First-principles data

Compound, Symmetry, Case, Method, Remark, Substitution energy [eV]
RuRh2Al3 intermetallic, No. 123, "substitutional Zn on the Al site (ZnAl) (8-fold site), on 1 of 12 sublattice sites", GGA-PBEsol, -, 1.32
AgZn2GaSe4, Pm, "Ge substituting for Ga, 1 in 4", PET-OMat-S (machine-learned potential), -, 1.14
Rh2SrSiGe, No. 67, "substitutional Al on the Si site (AlSi), on 1 of 6 sublattice sites", r²SCAN, -, 0.29
Co2LaSiP, No. 107, "substitutional Se on the P site (SeP), on 1 of 5 sublattice sites", AM05, doubtful: it includes the strain energy of another functional's geometry, 1.00
CsHSe, No. 160, "substitutional Te on the Se site (TeSe), on 1 of 16 sublattice sites", MACE-MPA-0+D3(BJ) (machine-learned potential), -, 0.69
delafossite InAgO2, -, "substitutional Y on the Ag site (YAg), on 1 of 16 sublattice sites", MACE-MPA-0 (machine-learned potential), -, -3.96
calcium bismuth oxide (Ca2Bi2O7), No. 74, "substitutional Mo on the Bi site (MoBi) (site 2 of 2), on 1 of 8 sublattice sites", r²SCAN, doubtful, -4.75
beta-TiAl2O5, -, "substitutional Mn on the Ti site (MnTi), on 1 of 6 sublattice sites", GGA-PBEsol, -, 4.58
Ba3ZrRu2O9, P63/mmc, "Bi substituting for Ru, 1 in 4", HSE, doubtful: the cell isn't fully relaxed, 0.84
tantalum niobium boride (Ta2NbB6), No. 162, "substitutional Pb on the Ta site (PbTa), on 1 of 6 sublattice sites", MACE-MPA-0 (machine-learned potential), -, 5.91
La2SnI2, R-3m, "Sr substituting for La, 1 in 14", vdW-DF-cx, doubtful: it includes the strain energy of another functional's geometry, 0.16
Ni3In2Se2, R-3m, "Pt substituting for Ni, 1 in 12", vdW-DF-cx, doubtful: it includes the strain energy of another functional's geometry, -0.07
scandium copper silicide (ScCu2Si2), No. 139, "substitutional Zr on the Sc site (ZrSc), on 1 of 5 sublattice sites", r²SCAN, -, 0.10
L21 AlCo2Nb, -, "substitutional Ir on the Co site (IrCo), on 1 of 16 sublattice sites", r²SCAN, -, -0.69
scandium aluminum oxide (Sc6Al2O), No. 225, "substitutional C on the O site (CO), on 1 of 4 sublattice sites", BEEF-vdW, doubtful: it includes the strain energy of another functional's geometry, 4.19
C54 TiSi2, -, "substitutional Pb on the Si site (PbSi), on 1 of 24 sublattice sites", vdW-DF2, doubtful: it includes the strain energy of another functional's geometry, 2.58